Simulation summary

formula; space group; method; elastic stiffness c13 [GPa]; elastic stiffness c33 [GPa]; elastic stiffness c44 [GPa]; Voigt-Reuss-Hill Poisson ratio ν_VRH; polycrystalline longitudinal elastic wave velocity vl [km/s]; shear sound speed (polycrystalline) [km/s]
Cd2HgZnTe4; P3m1; HISS; 28.24; 85.05; 15.16; 0.325; 3.307; 1.685